First-principles data

SrCuScS3 (Cmcm) by DD-r²SCANH with spin-orbit coupling → excess of the least direct gap over the band gap by DD-r2SCANH 0.21 eV